DFT results

* Ge3O4 [Pbam, no. 55], +2.25% [100]/[010] shear strain: HSE06 calculated minimum direct band gap 2.320 eV
* Ge2Hg2STe3 [P4/mmm, no. 123]: r2SCAN crystal density 7.516 g/cm^3, mean nearest-neighbour distance 2.716 angstrom, lattice parameter a 4.223 angstrom, lattice parameter c 11.91 angstrom, mean bond length between the Hg site and its 6 nearest neighbours 2.983 angstrom
* titanium vanadium niobium oxide (TiV2NbO8) [C222, no. 21]: HSE06 magnetic moment 0.25 μB per atom
* Zr4RhCo3 intermetallic [P4/mmm, no. 123]: WC electronic density of states near the Fermi level (within about 0.2 eV) 1.075 states/eV per atom
* SbAs [Pmma, no. 51], Pmma-type order, 67% pairs of dissimilar atoms: HSE12s (remark: doubtful: it includes the strain energy of another functional's geometry) relative energy vs. Imm2 ordering 52.83 meV/atom
* Ag2CuIn4 intermetallic [C2/m, no. 12], at 1 GPa: r2SCAN cell volume per atom 20.9 Å³ per atom
* Ag7Sn2 intermetallic [P-3m1, no. 164]: PET-OMat-S (machine-learned potential) elastic stiffness coefficient c11 111.6 GPa, elastic stiffness coefficient c12 63.62 GPa, elastic stiffness coefficient c13 50.57 GPa, elastic stiffness coefficient c33 126.5 GPa, elastic stiffness coefficient c44 9.65 GPa
* WO3 [Pm-3m], at 20 GPa: LDA (remark: doubtful) harmonic mean of the directional hole effective masses 1.577 m_e
* copper iron sulfide (CuFeS2) [I-4, no. 82], uniaxial [001] strain of +4.5%: PBEsol+DMFT highest long-lived on-site d-electron moment in the paramagnetic (PM) phase 2.302 μ_B, largest equal-time local magnetic moment of any d shell 2.714 μ_B
* Mg2Sc2Pd3Pt9 intermetallic [I4/mmm, no. 139]: PBEsol electronic density of states near the Fermi level (within about 0.4 eV) 0.773 states/eV per atom
* hafnium tantalum titanium silicide (Hf3Ta4TiSi4) [Amm2, no. 38]: LDA electronic density of states near the Fermi level (within about 0.4 eV) 0.555 states/eV per atom
* Bi4Te4SeS [P2/m, no. 10]: GFN1-xTB (tight binding) (remark: doubtful: it relaxed to a cell whose proportions differ from the given one's by over 8%) cell volume per atom 27.8 Å³ per atom
* NaSrGeNbO6 [F-43m, no. 216]: MACE-MPA-0 (machine-learned potential) formation energy from the elements -2.48 eV per atom
* niobium selenide (Nb2Se3) [P2_1/m, no. 11]: optB88-vdW electronic density of states near the Fermi level (within about 0.2 eV) 0.505 states/eV per atom
* YFeIrSi2 [I-4m2], +2% biaxial strain in the (001) plane, other dimensions held: PBEsol electronic density of states near the Fermi level (within about 0.2 eV) 0.441 states/eV per atom, elastic strain energy 15.20 meV/atom, average in-plane normal stress (+ tensile, − compressive) 7.626 GPa
* Sn3Ge3Si2 [R3m, no. 160]: r2SCAN formation energy from the elements 0.16 eV per atom